At the harmonic transition-state theory on optB88-vdW//rev-vdW-DF2 level, the reaction Ti(CH3)2Cp2* → Ti(cyclo[CCHCHCHCH])(CH3)2(Cp)* + H* on Al-terminated Al3Ti(110) precovered with 2.7 CH3CH(CH2)CH3 per nm² (cell cross-section 1.87 nm^2) (remark: the same calculation in rev-vdW-DF2 missed its lab check on clean surfaces' barriers; the program warned about an electronic state; an adsorbed state may be short-lived; it may split as it lands; the barrier may be too high, as the path starts above the reactants' lowest state; may be too fast, as any rise to the separated fragments isn't counted) shows a log10 k_f(200 °C) in s⁻¹ of -4.9, a log10 k_f(300 °C) in s⁻¹ of -1.9 and a log10 k_f(400 °C) in s⁻¹ of 0.2.
At the CCSD(T)//ωB97X-D3(BJ) level, gaseous CoCl (name: cobalt monochloride) (remark: not checked against measurements; spin-contaminated; not a one-electron transition, so may not be a spectrum's first strong band) shows a vertical IE of 8.57 eV.
According to transition-state theory on HSE06-D3(BJ)//r²SCAN+rVV10, the reaction Si-H* + HfCp2Me2 → Si-Hf(C5H5)2Me* + CH4 (HfCp2Me2 = bis(cyclopentadienyl)dimethylhafnium) on 2×1-reconstructed Si(100) with both atoms of each dimer terminated by one H apiece (10 Pa gas pressure, 1.18 nm² cell) (remark: r2SCAN+rVV10 missed its lab check on sticking probabilities) has an Arrhenius E_a of the reaction from the adsorbed state at 250 °C of 0.89 eV, a log10 k_fwd (k_fwd in s⁻¹, adsorbed reactant) at 250 °C of 2.7, a log10(k_−1/s⁻¹) for the reverse step at 250 °C of -6.9 and a lg of the reactive collision probability at the surface at 250 °C of -9.1.
At the ωB97M-V//ωB97X-D3(BJ) level, the dissociation of gaseous Ti(NCO)4⁻ into Ti(NCO)3⁻ and NCO (remark: not checked against measurements; far from the other functionals) shows an E_diss at 0 K of 4.83 eV.
At the ωB97M-V//ωB97X-D3(BJ) level, gaseous SiH2(OMe2) (name: (dimethyl ether)dihydridosilicon) shows a Si 3p contribution to the orbital occupied by the extra electron in the fragmented anion of 99 % and an rms radius of the added electron's orbital after fragmentation of the anion of 2.0 angstrom.
According to scalar-relativistic MP2, an isolated pair of neutral Rh and Xe atoms (lowest electronic state found, relative to the separate atoms) (remark: not checked against measurements) has an interaction energy ΔE_int at 1.4 Å of 46.64 eV, an interaction energy ΔE_int at 1.5 Å of 29.81 eV, an interaction energy ΔE_int at 1.6 Å of 18.93 eV, an interaction energy ΔE_int at 1.8 Å of 7.179 eV, an interaction energy ΔE_int at 2 Å of 1.865 eV and an interaction energy ΔE_int at 2.2 Å of -0.169 eV.
At the optB86b-vdW on r²SCAN geometries level, Co migration by the interstitial mechanism in Ta in Im-3m (remark: the same calculation in r2SCAN missed its lab check) shows a maximum saddle-point energy along the path, referenced to the guest atom on a substitutional site of 2.53 eV.
At the rev-vdW-DF2//r²SCAN+rVV10 level, the reaction O-SiH2(NEt2)* + H2O + H2O → O-SiH2(OH)* + HNEt2 + H2O (co-reactant's ligand exchange; following O-H* + SiH2(NEt2)2 → O-SiH2(NEt2)* + HNEt2; the grafted Si is bonded to one O of the surface) on α-cristobalite SiO2(101) with 4.9 single silanols per nm² (1.63 nm² cell) (remark: r2SCAN+rVV10 missed its lab check on barriers; a higher saddle may lie on the way) shows a barrier height referenced to the adsorbed state of 1.01 eV, an E_TS − E(separated reactants) of -0.07 eV and a reverse barrier from an intermediate of 0.92 eV.
According to RPBE on r²SCAN+rVV10 geometries, a SrRuO3/t-PbTiO3 (P4mm)/SrRuO3 (001) junction with RuO2-terminated electrodes at zero bias (short circuit) (21-cation-layer film, PbO termination, SrRuO3 (cubic perovskite) strained to the film lattice, abrupt monodomain model) (remark: not checked against measurements; carriers spilled into the film in r2SCAN+rVV10, so barriers and fields reflect a pinned band edge, not the interface) has an electric field in the film perpendicular to the interfaces (positive in the polarisation direction) of -3.1 MV/cm.
According to a mean-field microkinetic model on RPBE//rev-vdW-DF2 (worse than guessing on published processes), thermal ALD of NiSi2 on Si-terminated NiSi2(111) from Ni(iPr-dad)2, then SiH3N(CH3)2 (doses: 10 Pa for 2 s then 100 Pa for 10 s, with 5 s purges, iPr-dad: 1,4-diisopropyl-1,4-diazabutadiene) (remark: this model missed its lab check; growth from the precursor alone may be false; the model has no sink for the precursor's carbon, so any that stays limits growth; no growth of NiSi2; that may be false, as this functional puts deposition too far uphill) has a net GPC (Ni, 400 °C) of 0.00 atoms/nm² and a net GPC (Si, 400 °C) of 0.00 atoms/nm².
According to r2SCAN, the platinum cadmium arsenide Pt5CdAs in #123 has a lattice constant a of 3.982 angstrom and a unit-cell edge length c of 7.225 angstrom.
According to a mean-field microkinetic model on r²SCAN+rVV10//rev-vdW-DF2 (worse than guessing on published processes), thermal AB-cycle ALD of MoSi2 (A = Mo(C6H6)2, B = SiH2I2) on Si-terminated tetragonal MoSi2(112) (doses: 10 Pa for 2 s then 100 Pa for 10 s, with 5 s purges) (remark: this model missed its lab check; the model has no sink for the precursor's carbon, so any that stays limits growth; some by-products' volatility is assumed; saturation is unsure, as dense layers rebuild the surface; no growth of MoSi2; that may be false, as this functional puts deposition too far uphill; the lack of growth may be false, as a ligand can't leave in the model) has a net GPC (Mo, 100 °C) of 0.00 atoms/nm² and a net GPC (Si, 100 °C) of 0.00 atoms/nm².